DFT results

## monoclinic GaSc2BP4 in Pm, monoclinic
r²SCAN results
formation energy from the elements: -0.65 eV atom⁻¹

## tetragonal Hf4ZrN4 in I4/m, tetragonal
HSE06 results
formation energy from the elements: -1.63 eV atom⁻¹